Simulation summary

We ran r2SCAN+rVV10 on the reaction Si-H + H2 → Si-H + H2 of one molecule with one Si-H bond in Si-rich hydrogenated amorphous silicon nitride (a-SiN:H, 13 at.% H, Si52N56H16 supercell) (typical Si–H bond (1.46 Å), Si coordinated by 1 H + 2 N + 1 Si, leaving H bonded to 1 Si) (remark: the glass is a bond-switching model) and found that its computed zone-center band gap of the bare supercell before adding the molecule is 2.51 eV, its computed zone-centre energy gap of the cell before the neighbouring molecule reacts is 2.55 eV, its computed Γ-point band gap of the cell at the transition state is 2.50 eV and its computed zone-centre energy gap of the cell at the product geometry is 2.51 eV. We ran PBE0-D3(BJ) on r2SCAN+rVV10 geometries on the reaction In-O + H2 → In-H + H-O of one molecule with one In-O bond in amorphous In2O3 (at one 2.05 Å bond picked for a low product, with the attacked In bonded to 5 O, and the leaving O to 3 In at angles of 100° and 141° to the bond) (remark: a learned potential made the glass; reducing the cations instead may be far more favourable; the attacked bond doesn't fully break) and found that its computed Γ-point band gap of the cell at the transition state is 2.51 eV and its computed zone-centre energy gap of the cell at the product geometry is 3.04 eV. We ran PBE0-D3(BJ) on r2SCAN+rVV10 geometries on the reaction Si-O + NH3 → Si-NH2 + H-O of one molecule with one Si-O bond in amorphous TiSi2O6 network (one bond chosen as representative, 1.61 Å long, coordination 4 O at the attacked Si and 2 Si at the leaving O, angle at that O 134°) (remark: a learned potential made the glass) and found that its computed zone-center band gap of the bare supercell before adding the molecule is 5.76 eV and its computed zone-centre energy gap of the cell before the neighbouring molecule reacts is 5.85 eV. When the reaction Sn-O + HBr → Sn-Br + H-O of one molecule with one Sn-O bond in amorphous SnO2 network (scission of a representative 2.06 Å bond, with 5 O around the attacked tin and 3 Sn around the leaving oxygen, whose other bonds lie 119° and 131° from it) is calculated with PBE0-D3(BJ) on r2SCAN+rVV10 geometries (remark: a learned potential made the glass), the computed zone-center band gap of the bare supercell before adding the molecule is 3.02 eV. When the reaction In-O + HF → In-F + H-O of one molecule with one In-O bond in amorphous InGaZnO4 network (at one 2.1 Å bond picked for a low product, with the attacked In bonded to 5 O, and the leaving O to 2 In and 2 Zn at angles of 101°, 119° and 128° to the bond) is calculated with PBE0-D3(BJ) on r2SCAN+rVV10 geometries (remark: a learned potential made the glass), the computed zone-center band gap of the bare supercell before adding the molecule is 3.34 eV. We ran PBE0-D3(BJ) on r2SCAN+rVV10 geometries on the reaction Ti-O + HCl → Ti-Cl + H-O of one molecule with one Ti-O bond in amorphous TiO2 network (scission of a representative 2.03 Å bond, with 6 O around the attacked titanium and 3 Ti around the leaving oxygen, whose other bonds lie 107° and 118° from it) (remark: a learned potential made the glass; the molecule splits at another bond first) and found that its computed zone-centre energy gap of the cell at the product geometry is 4.69 eV. We ran PBE0-D3(BJ) on r2SCAN+rVV10 geometries on the reaction Si-O + HBr → Si-Br + H-O of one molecule with one Si-O bond in non-crystalline SiO2 of normal mass density from a bond-switching simulation (local geometry of one site selected for a low transition state: Si–O 1.62 Å, Si–O–Si 122°, 4 O nearest neighbours at the attacked Si, 2 Si at the leaving O) (remark: the glass is a bond-switching model) and found that its computed zone-center band gap of the bare supercell before adding the molecule is 8.31 eV and its computed zone-centre energy gap of the cell before the neighbouring molecule reacts is 7.03 eV. We ran PBE0-D3(BJ) on r2SCAN+rVV10 geometries on the reaction As-As + HCl → As-Cl + H-As of one molecule with one As-As bond in amorphous As2Se3 network (at one 2.53 Å bond picked for a low product, with the attacked As bonded to 2 Se and 1 As, and the leaving As to 1 Se and 2 As at angles of 85° and 95° to the bond) (remark: a learned potential made the glass) and found that its computed zone-center band gap of the bare supercell before adding the molecule is 2.72 eV, its computed zone-centre energy gap of the cell before the neighbouring molecule reacts is 2.69 eV, its computed Γ-point band gap of the cell at the transition state is 2.21 eV and its computed zone-centre energy gap of the cell at the product geometry is 2.69 eV.